DFT results

Formula & Space group & System & Method & Calculated band gap [eV] \\
\hline
SnAg$_{2}$Ca (001) & Pmmn & 10.6 Å thick film & r2SCAN & 0.00 \\